formula; case; method; remark; defect level (0/-1) above E_V of a-InGaZnO4 [eV]
Cu on Ga's site near the interface of amorphous SiO2 on amorphous InGaZnO4; 2.8 Å into the amorphous InGaZnO4 from interface 1; TASK; "one site in one model; a metastable level in HSE06; the glass itself may hold the carrier; includes a wider rearrangement of the stack"; 0.30